Simulation summary

When MgTa5O12 in C2, #5 (on the lattice of MgV5O12) is calculated with HSE, the DOS within ~0.4 eV of E_F is 0.140 states/eV per atom. When SrOsFeS6 in P-31m is calculated with mBEEF, the DOS within ~0.4 eV of E_F is 0.567 states/eV per atom. We ran GGA-PBEsol on CoCu4Al7 in Cmm2, #35 (at 16 GPa) and found that its DOS within ~0.4 eV of E_F is 0.376 states/eV per atom. We ran AM05 on AlGaSnBi2 in I-4m2, #119 and found that its DOS within ~0.4 eV of E_F is 0.497 states/eV per atom.